Simulation summary

At the r2SCAN meta-GGA level, Sn₈Si₄TeSe₅S₁₀ (space group P1, No. 1) shows a formation energy of -0.5 eV/atom.
At the r2SCAN meta-GGA level, YSc₂Zr₂N₅ (space group C2/m, No. 12) shows a formation energy of -2.0 eV/atom.